First-principles data

the first transition state in the aqueous cleavage of the Si-O bond of Si(OSiH3)(OH)2-OSiH3 (a cluster model of SiO2) by acid hydrolysis with H3O⁺, no further explicit waters, etchant at 1 mol/L, associative path; at this point: Si-O forms by B3LYP-D4/C-PCM => Si–O distance to the leaving group 1.770 Å, imaginary frequency (absolute value) 121 cm⁻¹, length of the partially formed Si-O bond 2.696 Å, angle between the forming bond and the leaving-group bond 169 degrees
second transition state of water attack on the SiO2 model cluster Si(OH)F2-OSiH3 in aqueous solution (Si–O cleavage pathway), 1 further explicit water, in pure water, associative path; at this point: H transfer by B3LYP-D4/C-PCM => Si–O distance to the leaving group 1.656 Å, imaginary frequency (absolute value) 69 cm⁻¹